First-principles data

Task: estimate the PBE0-D3(BJ)//ωB97X-D3(BJ) result for the gas-phase dissociative electron attachment e⁻ + Hf(NMe2)2(OiPr) → Hf(NMe2)(OiPr)⁻ + NMe2 (remark: not checked against measurements).
Answer: thermodynamic threshold energy at 0 K 3.57 eV

Q: What does B2GP-PLYP-D3(BJ)//ωB97X-D3(BJ) give for CFI2⁻ formation by electron attachment to gas-phase CHFI2 with loss of a neutral hydrogen atom (remark: not checked against measurements)?
A: The thermodynamic threshold energy at 0 K is 1.51 eV.

Task: estimate the PBE0-D3(BJ)//ωB97X-D3(BJ) result for dissociative ionization of gaseous FeCl2(CO) by electron impact to give FeCl2 + CO⁺ + 2 e⁻ (remark: not checked against measurements).
Answer: thermodynamic threshold energy at 0 K 14.55 eV

Task: estimate the r2SCAN-D4//ωB97X-D3(BJ) result for the gas-phase DI process e⁻ + MgCl(OH) → 2e⁻ + MgCl⁺ + OH (remark: not checked against measurements).
Answer: thermodynamic threshold energy at 0 K 12.23 eV